Within r2SCAN, C on Si's site next to C on Si's site in alpha-quartz SiO2 [P3221] (charge +1, C1 symmetry, local vibrational mode: the highest of 5, mainly a stretch of O-C) is found to have a share of the mode's kinetic energy (on the defect's C with the shorter distance to its nearest O) of 0.65, a share of the mode's kinetic energy (on an O 1.20 Å from the defect's C) of 0.34 and an angle of the motion from the c axis (for the defect's C with the shorter distance to its nearest O) of 55 degrees.

An oxygen-site vacancy adjacent to a hydrogen interstitial in o-HfO$_{2}$ [Pca2$_{1}$, no. 29] (charge +1, at a 3-fold site of O, C1 symmetry, local vibrational mode: the highest of 3) was studied in r2SCAN (remark: the H fills the vacancy), where its share of the mode's kinetic energy (on the defect's H) equals 0.98.

Carbon on the aluminum site adjacent to zinc on the aluminum site in corundum (Al$_{2}$O$_{3}$) (charge 0, C1 symmetry, local vibrational mode: the 3rd highest of 3, mostly of atoms other than the defect's C) was studied in r2SCAN, where its share of the mode's kinetic energy (on an O 1.32 Å from the defect's C) equals 0.35, its share of the mode's kinetic energy (on an O 1.30 Å from the defect's C) equals 0.32 and its share of the mode's kinetic energy (on an O 1.27 Å from the defect's C) equals 0.30.

Antisite carbon on the silicon sublattice adjacent to germanium on the silicon site in 4H-SiC (4H polytype, charge 0, Cs symmetry, local vibrational mode: the 2nd highest of 4, mainly a stretch of C-C, in a phonon gap) was studied in r2SCAN, where its share of the mode's kinetic energy (on a C 1.66 Å from the defect's C) equals 0.31, its share of the mode's kinetic energy (on a C 1.68 Å from the defect's C, the higher in share of 2 such) equals 0.12, its share of the mode's kinetic energy (on a C 1.68 Å from the defect's C, the lower in share of 2 such) equals 0.12, its share of the mode's kinetic energy (on the defect's C) equals 0.11 and its share of the mode's kinetic energy (on a C 1.69 Å from the defect's C) equals 0.08.

A carbon interstitial adjacent to a hydrogen interstitial in diamond cubic Si [Fd$\bar{3}$m, no. 227] (charge +1, Cs symmetry, local vibrational mode: the 7th highest of 7, mostly of atoms other than the defect's H and C) was studied in r2SCAN, where its share of the mode's kinetic energy (on a Si 1.92 Å from the defect's C, the higher in share of 2 such) equals 0.17, its share of the mode's kinetic energy (on a Si 1.92 Å from the defect's C, the lower in share of 2 such) equals 0.17, its share of the mode's kinetic energy (on a Si 1.80 Å from the defect's C) equals 0.10, its share of the mode's kinetic energy (on the defect's C) equals 0.08, its share of the mode's kinetic energy (on a nearby Si, the highest in share of 4 such) equals 0.07 and its share of the mode's kinetic energy (on a nearby Si, the 2nd highest in share of 4 such) equals 0.07.

Boron on the silicon site adjacent to oxygen on the nitrogen site in β-Si$_{3}$N$_{4}$ (charge 0, Cs symmetry, local vibrational mode: the only one, mainly a stretch of N-B) was studied in r2SCAN (remark: may lie within the host's longitudinal optical band), where its share of the mode's kinetic energy (on the defect's B) equals 0.46, its share of the mode's kinetic energy (on an N 1.47 Å from the defect's B) equals 0.24, its share of the mode's kinetic energy (on an N 1.51 Å from the defect's B, the higher in share of 2 such) equals 0.03, its share of the mode's kinetic energy (on an N 1.51 Å from the defect's B, the lower in share of 2 such) equals 0.03 and its angle of the motion from the c axis (for the defect's B) equals 88 degrees.

Within r2SCAN, scandium on the aluminum site adjacent to a hydrogen interstitial in wurtzite AlN [P6$_{3}$mc, no. 186] (charge +1, Cs symmetry, local vibrational mode: the 3rd highest of 3, a bend or wag of H across its bond to N) is found to have a share of the mode's kinetic energy (on the defect's H) of 0.83 and an angle of the motion from the c axis (for the defect's H) of 86 degrees.

Within r2SCAN, carbon on the oxygen site adjacent to silicon on the zirconium site in monoclinic ZrO$_{2}$ [P2$_{1}$/c, no. 14] (charge +4, at a 3-fold site of O, C1 symmetry, local vibrational mode: the 3rd highest of 3) is found to have a share of the mode's kinetic energy (on an O 1.30 Å from the defect's C) of 0.27, a share of the mode's kinetic energy (on an O 1.26 Å from the defect's C) of 0.27, a share of the mode's kinetic energy (on the defect's Si) of 0.20, a share of the mode's kinetic energy (on the defect's C) of 0.16 and a share of the mode's kinetic energy (on an O 1.70 Å from the defect's Si) of 0.07.